[DFT (r2SCAN)] Ca5Si2N6 [C2/c]: formation energy = -1.3 eV per atom